Simulation summary

ErNaSe2 (R-3m, no. 166) by r2SCAN -> mean Na on-site force constant 29 N/m, mean Er on-site force constant 123 N/m, mean Se on-site force constant 94 N/m